DFT results

PBEsol run on NaZnSeH (R-3m) finished: conduction-band effective mass = 0.18 m_0
r2SCAN run on RbScF2BrCl (I4/mmm) finished: average high-frequency dielectric constant = 2.680, n_avg (long-wavelength limit, mean over directions) = 1.637, optical birefringence (extraordinary minus ordinary) = 0.154
MS1 run on MgSnF6 (Fm-3m) finished: conduction-band effective mass = 0.62 m_0
PBEsol run on HfTa3Rh4 (Cm), +1.6% biaxial strain parallel to (001) finished: unit cell dimension a = 5.830 Å, lattice parameter b = 9.242 Å, c-axis length = 5.324 Å, calculated density = 14.51 g/cm³, average distance from each atom to its closest neighbor = 2.601 Å, shortest Rh–X distance (X in the first shell) = 2.585 Å
DD-r²SCANH run on InAuZrCl6 (P3m1) finished: computed band gap = 4.1 eV
HSE06 run on Ca4ZnCdAs4 (Cm) finished: computed band gap = 1.6 eV
HSE06 run on BaBiO3 (R3) finished: computed minimum direct energy gap = 3.023 eV
HSEsol+SOC run on ZrPtS3Te (P3m1), +0.5% biaxial strain parallel to (0001) finished: computed minimum direct energy gap = 1.017 eV
LDA run on Ag2Cu5Al (I4/mmm), same cell size and shape as Ag2Zn5Al finished: density of electronic states g(E) within roughly 0.2 eV on either side of the Fermi level = 0.261 states/eV per atom
HSE06+BSE run on wurtzite BeO (P63mc), +1% biaxial strain parallel to (10-10) finished: binding energy of the first direct exciton = 0.648 eV, lowest dipole-allowed exciton energy = 8.748 eV, real part of the complex refractive index at 589 nm with excitonic effects = 1.791 [experimental value: unstrained BeO (hexagonal, P63mc): refractive index = 1.72 (at 589 nm); unstrained BeO (wurtzite, P63mc): exciton binding energy = 175 meV]
PBEsol run on In2GaAlP4 (Cm) finished: formation energy per atom = -0.3 eV atom⁻¹
r²SCAN+rVV10 run on TiMnTe4 (P-3m1), at p = 0.5 GPa finished: volume per atom = 27 Å3/atom